CuZr2Si2 (C2/m, monoclinic), element: Cu
functional: r²SCAN
Cu EFG Vzz: -1.75 10²¹ V/m²
EFG asymmetry parameter η at Cu: 0.90
⁶³Cu quadrupole coupling constant: 9.30 MHz
⁶³Cu NQR frequency: 5.24 MHz